Computed values

| crystal | case | theory | remark | log10 of the uptake rate ratio of Ru(0001) to GaN at 150 °C | log10 of the uptake rate ratio of Ru(0001) to GaN at 250 °C | log10 of the uptake rate ratio of Ru(0001) to GaN at 350 °C |
|---|---|---|---|---|---|---|
| bare ruthenium (0001) substrate compared with GaN(0001) whose uppermost Ga sites are 75% OH-capped and 25% H2O-capped | initial uptake of bis(ethylcyclopentadienyl)ruthenium with no inhibitor, precursor at 10 Pa | transition-state theory on optB88-vdW//r2SCAN+rVV10 (no better than guessing on published processes) | r2SCAN+rVV10 missed its lab check on sticking probabilities; first steps on ideal surfaces, not a film's selectivity; the slab has a lower form; this approach missed its lab check on selectivity; uptake on GaN may be too low; uptake on Ru(0001) may be too high | 22.1 | 18.9 | 16.7 |